First-principles data

r2SCAN meta-GGA predicts that GaO₃Sm (space group Pnma) (remark: with a line 99% as strong at 237 cm⁻¹) has a strongest Raman line between 120 and 400 cm⁻¹ of 275 cm⁻¹.

r2SCAN meta-GGA predicts that HoAlO3 (space group Pnma) (remark: with a line 72% as strong at 304 cm⁻¹) has a strongest Raman line between 120 and 400 cm⁻¹ of 355 cm⁻¹.